{"compound": "H-Si(111) surface with each top Si atom singly terminated", "system": "etch step (*Si)3Si(NH2) + HF(g) → (*Si)2SiF(NH2) + *SiH (HF breaking the Si-Si back bond), 1.15 nm² surface cell", "method": "RPBE//r²SCAN+rVV10", "remark": "not checked against measurements", "E_ads = E(surface + reactant) − E(surface) − E(reactant) [eV]": -0.30, "energy of the product state with respect to the non-interacting reactants [eV]": 0.13}
{"compound": "alpha-cristobalite SiO2 (101) surface, single silanol coverage 4.9 /nm²", "system": "reaction O-InMe2* + O3 → O-InMe(CH2-OOOH)* (oxidant's insertion; following O-H* + InMe3 → O-InMe2* + CH4; the grafted In is bonded to one O and one OH of the surface), 1.63 nm² surface cell", "method": "ωB97M-V//r²SCAN+rVV10", "remark": "not checked against measurements; an electron probably moves on adsorption; the surface has already gained unpaired spins", "adsorption energy before reaction, E(adsorbed) − E(separated) [eV]": -0.45}